First-principles data

Mn_Mo in MoVO₂ (P-3m1) (doped with 25% manganese) was studied in DFT (PBE) (remark: doubtful), where its volume change per atom equals -0.983 %.

Within DFT (PBE), vanadium at the chromium position in CrMo₃N₄ (P-3m1) (1 out of 4) (remark: doubtful) is found to have a volume change per atom of 0.377 %.